Calculated properties

Calculations on interstitial Ta in 4H-SiC (P63mc) (4H polytype, charge +1, atom: Si with 3 C at 1.76 to 1.92 Å and 1 Ta at 2.26 Å, 2.3 Å from the defect) with r2SCAN yield a ground-state Bader charge of Si of 2.31 e.
Calculations on a surface Si atom (bonded to Cl and 2 Si, and to O of the adsorbate; 1.9 Å below the adsorbate-free surface's top heavy atom) beside reacted EtCOOH (inserted into a surface Si-Si bond) on Si(100)-(2×1), with one Cl on each dimer atom (coverage 0.85 per nm²) with r²SCAN on r²SCAN+rVV10 geometries (remark: other products may be lower) yield a Bader charge on Si in the ground state of 1.36 e and a Bader charge of Si with the core hole (hole charge included) of 0.63 e.
With r²SCAN on r²SCAN+rVV10 geometries, we obtain for a Si atom (in a molecule with no bond to the surface; bonded to O and 3 C) of intact adsorbed SiMe3(OMe) on a-SiO2 with OH coverage of 4.1 nm⁻² (adsorbed at an areal density of 0.69/nm²) (remark: one small patch, and a learned potential made the glass; the surface is metastable, as it has a lower form) a Bader charge on Si in the ground state of 2.89 e, a Bader charge of Si with the core hole (hole charge included) of 2.17 e and a core-hole-induced increase in the adsorbate's Bader electron count (overestimates CT) of 0.06.
Calculations on a surface Si atom (bonded to 4 Ni and Si, and to Cl of the adsorbate; 0.2 Å above the adsorbate-free surface's top heavy atom) beside reacted SiCl2 (split into ClSi (on Ni and Si) and Cl (on Si)) on pristine NiSi(010) in the Pnma setting with b as the smallest lattice parameter (adsorbed at an areal density of 0.89/nm²) with r²SCAN on r²SCAN+rVV10 geometries (remark: the thin slab distorts; the surface is metastable, as it has a lower form; other products may be lower) yield a Bader charge on Si in the ground state of 0.96 e and a Bader charge of Si with the core hole (hole charge included) of 0.16 e.
Calculations on a Si atom (in Cl3Si; bonded to 3 Cl, and to O of the surface) of reacted Si2Cl6 (split into Cl2Si (on Ir and O), Cl3OSi (with O from the slab, on Ir) and Cl (on Ir)) on Ir(111), with a quarter layer of O in fcc hollows (2×2) (coverage 0.98 per nm²) with r²SCAN on r²SCAN+rVV10 geometries (remark: other products may be lower) yield a Bader charge on Si in the ground state of 3.00 e, a Bader charge of Si with the core hole (hole charge included) of 2.51 e and a core-hole-induced increase in the adsorbate's Bader electron count (overestimates CT) of 0.81.
With r²SCAN on r²SCAN+rVV10 geometries, we obtain for a Si atom (in SiH; bonded to H, and to 3 Ru of the surface) of the adsorbed product of the step SiH3(NiPr2) → SiH3* + NiPr2* on Ru(0001) (clean surface) (adsorbed at an areal density of 0.99/nm²) (remark: the product may have lower forms) a Bader charge on Si in the ground state of 1.63 e, a Bader charge of Si with the core hole (hole charge included) of 0.51 e and a core-hole-induced increase in the adsorbate's Bader electron count (overestimates CT) of 1.82.
Calculations on rhenium incorporated on the silicon sublattice in beta-Si3N4 (in the q = -1 charge state) with r2SCAN yield a Si Bader charge (one atom, 3.2 Å from the defect center) of 3.09 e, a 3-atom average of the N net atomic charge (Bader) at 3.3 Å from the defect center of -2.32 e and a Si Bader charge (one atom, 3.4 Å from the defect center) of 3.07 e.
With r²SCAN on r²SCAN+rVV10 geometries, we obtain for a Si atom (in C8H21N2Si; bonded to H and 2 N, and to Co of the surface) of reacted SiH2(NEt2)2 (split into C8H21N2Si (on Co and Si) and H (on Co)) on pristine CoSi2(111) terminated by a complete Si–Co–Si triple layer (adsorbed at an areal density of 0.91/nm²) (remark: other products may be lower) a Bader charge on Si in the ground state of 2.09 e, a Bader charge of Si with the core hole (hole charge included) of 1.36 e and a core-hole-induced increase in the adsorbate's Bader electron count (overestimates CT) of 1.07.
With r²SCAN on r²SCAN+rVV10 geometries, we obtain for a Si atom (in SiH3; bonded to 3 H, and to 3 Cu of the surface; one of 2 alike) of reacted Si2H6 (split into 2 × SiH3 (on Cu)) on Cu(111) (clean surface) (adsorbed at an areal density of 1.14/nm²) (remark: other products may be lower) a Bader charge on Si in the ground state of 1.79 e, a Bader charge of Si with the core hole (hole charge included) of 0.85 e and a core-hole-induced increase in the adsorbate's Bader electron count (overestimates CT) of 0.98.
Calculations on silicon incorporated on the nickel sublattice in AlNi (Pm-3m, cubic) with r2SCAN yield a Bader charge on Si of -1.79 e, a local magnetic moment on Si of 0.0 μB, a V_rel of 4.5 Å3, a nearest Si–Al separation of 2.57 Å and a nearest Si–Ni separation of 2.81 Å.
With r²SCAN on r²SCAN+rVV10 geometries, we obtain for a surface Si atom (bonded to Si and 2 Ge, and to Zr of the adsorbate; 0.1 Å above the adsorbate-free surface's top heavy atom) beside the adsorbed product of the step Si-H* + Zr(NMe2)4 → Si-Zr(NMe2)3* + HNMe2 on Si0.5Ge0.5(100)-(2×1), with one H on each dimer atom (coverage 0.82 per nm²) (remark: one random arrangement of the alloy; the product may have lower forms) a Bader charge on Si in the ground state of -0.09 e and a Bader charge of Si with the core hole (hole charge included) of -0.97 e.
With r²SCAN on r²SCAN+rVV10 geometries, we obtain for a surface Si atom (bonded to 4 Ti and Si, and to Ru of the adsorbate; 0.1 Å above the adsorbate-free surface's top heavy atom) beside intact adsorbed RuCp2 on clean (001)-oriented C54 TiSi2 surface (adsorbed at an areal density of 0.64/nm²) (remark: the thin slab distorts; the surface is metastable, as it has a lower form; partly dissociated, with a bond stretched by over 18%) a Bader charge on Si in the ground state of -0.18 e and a Bader charge of Si with the core hole (hole charge included) of -0.87 e.
With r2SCAN, we obtain for a pair made of antisite nitrogen on the oxygen sublattice and antisite oxygen on the nitrogen sublattice in sinoite (Si2N2O) (in the q = 0 charge state) a Si Bader charge (one atom, 1.1 Å from the defect center) of 3.06 e, a N Bader charge (one atom, 1.4 Å from the defect center) of -2.22 e, an O Bader charge (one atom, 1.4 Å from the defect center) of -1.68 e, a Si Bader charge (one atom, 2.2 Å from the defect center) of 3.15 e, a N Bader charge (one atom, 2.4 Å from the defect center) of -2.31 e and a N Bader charge (one atom, 2.5 Å from the defect center) of -2.31 e.
Calculations on a Si atom (bonded to 4 O at 1.61 to 1.62 Å; 5.3 Å into the amorphous SiO2 from the electrode's outer plane) in a stack of Mo(110)/a-SiO2/Mo(110) stack with 1.8 extra O atoms per nm² with r2SCAN (remark: one small model of the interface; the stack has a lower, rebuilt form) yield a Bader charge on Si in the ground state of 3.36 e and an electron accumulation on the atom upon its core ionization, counted over bands within approx. 1 eV of the Fermi level of 0.00.
Calculations on a Si atom (in C3H7Cl2Si; bonded to C and 2 Cl, and to O of the surface) of reacted Si(nPr)Cl3 (split into C3H7Cl2Si (on Hf and O) and Cl (on Hf)) on hydroxylated monoclinic HfO2 (-111) facet with 2.3 terminal OH and 2.3 μ-OH groups per nm² (adsorbed at an areal density of 0.76/nm²) with r²SCAN on r²SCAN+rVV10 geometries (remark: other products may be lower) yield a Bader charge on Si in the ground state of 2.91 e, a Bader charge of Si with the core hole (hole charge included) of 2.36 e and a core-hole-induced increase in the adsorbate's Bader electron count (overestimates CT) of 0.31.
With r2SCAN, we obtain for a Si atom (bonded to 4 O at 1.60 to 1.63 Å; 5.4 Å into the amorphous SiO2 from the electrode's outer plane) in a stack of a-SiO2 between two TaN(001) contacts (4.0 extra O/nm²) (remark: one small model of the interface) a Bader charge on Si in the ground state of 3.35 e and an electron accumulation on the atom upon its core ionization, counted over bands within approx. 1 eV of the Fermi level of 0.00.